Within DFT (LDA), Cr3VB2 in Fmm2 (+1.6% uniaxial strain along [001]) is found to have an electronic DOS in a window of about ±0.2 eV centered on the Fermi energy of 0.825 states/eV per atom, an elastic strain energy of 3.312 meV atom⁻¹ and a σ_uniaxial (tensile > 0) of 7.185 GPa.

Within DFT-r2SCAN, Y2LaCs3S6 in Cm is found to have an average distance from the Y site to its 6 nearest neighbors of 2.788 Å.

V2Mg3O8 in Cmce (+1% biaxial strain in the (100) plane) was studied in DFT-r2SCAN, where its theoretical direct band gap equals 3.703 eV. Measurements on unstrained V2Mg3O8 (Cmce) find an optical gap of 3.85 eV (fundamental absorption boundary, optical absorption).

Within DFT-PBEsol, Ba4SbICl4 in Cm is found to have a mean long-wavelength refractive index of 2.090.

Na2ScMnSe4 in P2/m was studied in M06-SX, where its theoretical energy gap equals 0.0 eV.

Within DFT-r2SCAN, AgAuPdSr in I-4m2 (on the lattice of CaPdAuAg) is found to have an average nearest-neighbor distance ⟨dNN⟩ of 2.973 Å and an average distance from the Sr site to its 12 nearest neighbors of 2.980 Å.

Within DFT-PBEsol, BeCa2N2 in I4/mmm (remark: without LO-TO splitting) is found to have a highest phonon wavenumber at q = 0 (without LO–TO splitting) of 1208 cm⁻¹.

ZnHgCd2Te4 in Pm was studied in PET-OMAD-S+D3(BJ) (machine-learned potential), where its E_f equals -0.2 eV per atom.

Y3TeS2 in P-3m1 was studied in DFT-r2SCAN, where its phonon resistivity ρph perpendicular to c at T = 300 K equals 81.16 μΩ·cm, its phonon resistivity ρph parallel to c at T = 300 K equals 112.2 μΩ·cm, its e-ph coupling constant equals 1.100 and its mean free path of electrons at 300 K equals 2.024 nm.

Within r2SCAN0, Cu4SeO in P-43m (remark: doubtful: the cell and its end members may not have kept one structure) is found to have a ΔH_mix relative to Cu2O (Pn-3m) and Cu2Se (Pn-3m) of -1.014 meV atom⁻¹.

Cu3Pd4 in R3 was studied in DFT-PBEsol, where its single-crystal elastic constant C33 equals 300.1 GPa, its single-crystal elastic constant C44 equals 49.80 GPa, its polycrystalline Poisson's ratio ν (Hill average) equals 0.364, its longitudinal sound velocity vl (polycrystalline) equals 4.887 km/s, its polycrystalline transverse sound velocity equals 2.259 km/s and its Debye temperature from elastic wave velocities equals 319.8 K.

Within r2SCAN+SOC, TaHf3N in Pm-3m is found to have an E_f of -0.8 eV per atom.